Calculated properties

LaY4P5 (Immm), (010) surface, 11.4 Å film
functional: HSE06
remark: doubtful: it includes the strain energy of another functional's geometry
surface energy: 0.7 J/m2

BeZnSe2 (Pmn21), (100) surface, 9.5 Å film
functional: HSE06
surface energy: 0.4 J/m2

CrN (P63/mmc), (11-20) surface, 6.6 Å film
functional: r2SCAN
remark: doubtful: it includes the strain energy of another functional's geometry
surface energy: 2.3 J/m2

Ce1 Cs2 I6 (Fm-3m), (111) slab, film 6.8 angstroms in thickness
functional: HSEsol
remark: doubtful: it includes the strain energy of another functional's geometry
surface energy: 0.0 J/m2

I6 Rb2 Ru1 (Fm-3m), (111) slab, film 12.7 angstroms in thickness
functional: r2SCAN+rVV10
remark: doubtful: it includes the strain energy of another functional's geometry
surface energy: 0.1 J/m2

Cu3 Pt1 (Pm-3m), (311) slab, film 6.6 angstroms in thickness
functional: vdW-DF3-opt2
remark: doubtful: it includes the strain energy of another functional's geometry
surface energy: 2.1 J/m2

Ca4GeS5 (I4), (100) surface, 13.3 Å film
functional: PET-OMat-S (machine-learned potential)
surface energy: 0.5 J/m2

Rh2O3(II)-type Ga2O3, (010) slab, film 10.0 angstroms in thickness
functional: HSEsol
remark: doubtful: it includes the strain energy of another functional's geometry
surface energy: 1.8 J/m2

Ca1 Pt3 Sc2 (P4/mmm), (110) slab, film 9.2 angstroms in thickness
functional: PBEsol
surface energy: 1.2 J/m2

Bi1 Ni1 Se1 (P2_13), (001) slab, film 6.1 angstroms in thickness
functional: optB86b-vdW
remark: doubtful: it includes the strain energy of another functional's geometry
surface energy: 0.7 J/m2

La3 Ru1 Sn1 (P2_1/m), (010) slab, film 10.9 angstroms in thickness
functional: vdW-DF-C09
remark: doubtful: it includes the strain energy of another functional's geometry
surface energy: 1.4 J/m2

Mg2LaZn2 (I4/mmm), (100) surface, 8.6 Å film
functional: HSE06
remark: doubtful: it includes the strain energy of another functional's geometry
surface energy: 0.9 J/m2

Cu1 Rh5 (P4/mmm), (101) slab, film 7.8 angstroms in thickness
functional: PET-OMAD-S (machine-learned potential)
surface energy: 2.4 J/m2

Ca2 Cu1 Ni1 Sn4 (Amm2), (010) slab, film 8.7 angstroms in thickness
functional: BEEF-vdW
remark: doubtful: it includes the strain energy of another functional's geometry
surface energy: 0.6 J/m2

Y2Pd2In (P4/mbm), (100) surface, 11.5 Å film
functional: HSE06
remark: doubtful: it includes the strain energy of another functional's geometry
surface energy: 1.4 J/m2

Ca6 Mg2 O1 (Fm-3m), (111) slab, film 5.8 angstroms in thickness
functional: HISS
remark: doubtful: it includes the strain energy of another functional's geometry
surface energy: 0.6 J/m2

Ni1 Ru1 Sc2 (Fm-3m), (110) slab, film 6.7 angstroms in thickness
functional: HISS
remark: doubtful: it includes the strain energy of another functional's geometry
surface energy: 2.0 J/m2

In2 Se6 Ti3 (C2/m), (010) slab, film 5.3 angstroms in thickness
functional: GAM
remark: doubtful: it includes the strain energy of another functional's geometry
surface energy: 0.2 J/m2

P1 Si1 Ta1 (P4/nmm), (100) slab, film 8.5 angstroms in thickness
functional: mBEEF
remark: doubtful: it includes the strain energy of another functional's geometry
surface energy: 2.0 J/m2

Co6 Fe1 Ni2 (Immm), (001) slab, film 10.5 angstroms in thickness
functional: r2SCAN
surface energy: 2.5 J/m2

Lu1 O4 P1 (I4_1/a), (001) slab, film 5.5 angstroms in thickness
functional: SevenNet-0+D3(BJ) (machine-learned potential)
surface energy: 1.0 J/m2

Ca2 Pd1 (P-62m), (10-10) slab, film 6.8 angstroms in thickness
functional: PET-OMat-S (machine-learned potential)
surface energy: 0.4 J/m2

anti-CdCl2-type Y2C, (11-20) slab, film 8.9 angstroms in thickness
functional: SG4
remark: doubtful: it includes the strain energy of another functional's geometry
surface energy: 1.4 J/m2

O1 Ta1 (Pm-3m), (110) slab, film 15.8 angstroms in thickness
functional: AM05
remark: doubtful: it includes the strain energy of another functional's geometry
surface energy: 3.0 J/m2